Computed values

Task: estimate the GGA-PBEsol result for NaTbO2 (space group R-3m).
Answer: total magnetic moment per atom 1.50 μB per atom

Q: What does HSE give for CaCrF6 (space group R-3m) (on the lattice of SrCrF6)?
A: The total magnetic moment per atom is 0.25 μB per atom.

Task: estimate the TM result for NbCu7 (space group Fm-3m).
Answer: total magnetic moment per atom 0.21 μB per atom

Q: What does GGA-PBEsol give for CsVCl3 (space group P63/mmc)?
A: The total magnetic moment per atom is 0.48 μB per atom.

Q: What does r²SCAN give for URh2Si2 (space group Fmmm) ((110) in-plane biaxial strain of +2.25%, no out-of-plane cell relaxation)?
A: The total magnetic moment per atom is 0.00 μB per atom.

Task: estimate the DFT-LDA result for C2CuN2Se2 (space group C2/m) (P = 0.5 GPa) (remark: doubtful).
Answer: total magnetic moment per atom 0.00 μB per atom

Q: What does rVV10 give for Mn5Si2Al (space group I4/mmm)?
A: The total magnetic moment per atom is 0.69 μB per atom.

Task: estimate the r²SCAN result for FeGaAl (space group Pmmm).
Answer: total magnetic moment per atom 0.47 μB per atom

Q: What does HSE give for ZrMn6GaSn5 (space group P-6m2) (on the lattice of ZrMn6GaPb5)?
A: The total magnetic moment per atom is 1.82 μB per atom.

Q: What does GGA-PBEsol give for Zr6TiV3Ag2 (space group I4mm) (remark: doubtful)?
A: The total magnetic moment per atom is 0.03 μB per atom.

Q: What does HSE give for Ru3RhCo6 (space group P3m1) (+4.5% uniaxial strain along [1-100])?
A: The total magnetic moment per atom is 1.51 μB per atom.

Task: estimate the r²SCAN result for Fe5Sn2Si (space group Cmmm) (+1.5% uniaxial strain along [010]) (remark: not the ground state; doubtful: it relaxed to a cell whose proportions differ from the given one's by over 8%).
Answer: total magnetic moment per atom 1.20 μB per atom